Computed values

Task: estimate the MACE-MPA-0 (machine-learned potential) result for a neutral Sr interstitial in Ba4SrAu2O8 in I4/mmm (30-atom cell, from the pure elements).
Answer: defect formation enthalpy ΔH$_{f}$ -1.2 eV

Task: estimate the PBEsol result for the neutral He interstitial in orthorhombic Pt$_{3}$Pd$_{13}$ in Amm2, orthorhombic (32-atom cell, Pd-rich).
Answer: defect formation enthalpy ΔH$_{f}$ 3.9 eV